Computed values

| Formula | Symmetry | Case | Method | Remark | Result |
|---|---|---|---|---|---|
| ordered AlSe0.5S0.5 | P6_3mc | atomically thin sheet, 3 layers | optB88-vdW | - | hole effective mass (harmonic mean over directions) 4.656 m0 |
| SnGe2Si21 | Cmm2 | - | GLLB-SC | - | hole effective mass (harmonic mean over directions) 0.268 m0 |
| La6YLuO12 | R-3 | - | revTPSS | doubtful | hole effective mass (harmonic mean over directions) 2.250 m0 |
| ordered W0.5Mo0.5SSe | Cm | atomically thin sheet, 1 layer | optB88-vdW | - | hole effective mass (harmonic mean over directions) 0.520 m0 |
| MgCdI4 | P21/m | - | PBE+D3(BJ) | doubtful | hole effective mass (harmonic mean over directions) 1.465 m0 |
| Si3Ge2Sn | P3m1 | - | revTPSS | doubtful: the gap is so narrow that the bands may be inverted | hole effective mass (harmonic mean over directions) 0.137 m0 |
| ordered InAl0.5Ga0.5O3 | R3 | - | PBEsol | doubtful | hole effective mass (harmonic mean over directions) 2.748 m0 |
| LuOBiS2 | P4/nmm | atomically thin sheet, 1 layer | r2SCAN+rVV10 | - | hole effective mass (harmonic mean over directions) 0.088 m0 |
| ordered TlGaS0.5Te1.5 | Cmcm | - | PBE | - | hole effective mass (harmonic mean over directions) 0.551 m0 |
| MoW3Se12 | P4 | - | PBE+D3(BJ) | doubtful: the gap is so narrow that the bands may be inverted | hole effective mass (harmonic mean over directions) 0.574 m0 |
| InTe | R3m | atomically thin sheet, 1 layer | vdW-DF | - | hole effective mass (harmonic mean over directions) 2.252 m0 |
| Bi2ZnS4 | I-42d | - | PBE+D3 | - | hole effective mass (harmonic mean over directions) 1.905 m0 |
| ZrNCl | R-3m | - | LDA | - | hole effective mass (harmonic mean over directions) 0.893 m0 |
| NaLaHfSnO6 | I-4 | - | LDA | doubtful | hole effective mass (harmonic mean over directions) 1.727 m0 |
| Mg2PbO4 | Fd-3m | - | LDA | - | hole effective mass (harmonic mean over directions) 1.483 m0 |
| ordered InTe0.5Se0.25S0.25 | Cm | atomically thin sheet, 1 layer | r2SCAN+D3(BJ) | - | hole effective mass (harmonic mean over directions) 0.228 m0 |
| ordered La2Hf0.5Ti1.5O7 | R-3m | - | PW91 | doubtful | hole effective mass (harmonic mean over directions) 0.684 m0 |
| ordered LiTa0.75Nb0.25O3 | R3 | - | LDA | doubtful | hole effective mass (harmonic mean over directions) 2.167 m0 |
| InGa5P3SbAs2 | Pm | - | MS2 | - | hole effective mass (harmonic mean over directions) 0.167 m0 |
| Sn6MgZnO8 | P1 | - | r2SCAN | - | hole effective mass (harmonic mean over directions) 1.038 m0; mixing enthalpy with respect to P-1 Sn3ZnO4 and P-1 Sn3MgO4 -0.413 meV per atom |
| ordered Al0.5Ga0.5F3 | P4/mmm | - | PBE+D3(BJ) | doubtful | hole effective mass (harmonic mean over directions) 3.200 m0 |
| In2Ga2AlP5 | Imm2 | - | LDA | - | hole effective mass (harmonic mean over directions) 0.199 m0 |
| Sr3CdF8 | Pm-3m | - | PBEsol | - | hole effective mass (harmonic mean over directions) 3.466 m0; VRH shear modulus G 31.55 GPa; VRH-averaged elastic modulus E 83.77 GPa; highest Γ-point phonon frequency of the simulation cell 362.2 cm^-1; mixing enthalpy with respect to Fm-3m CdF2 and Fm-3m SrF2 17.01 meV per atom; Poisson's ratio (Voigt–Reuss–Hill average) 0.328 |
| ordered YScIn0.5Ga0.5N3 | C2 | - | PBEsol | - | hole effective mass (harmonic mean over directions) 0.984 m0; mixing enthalpy with respect to Imm2 YScInN3 and Imm2 YScGaN3 2.596 meV per atom |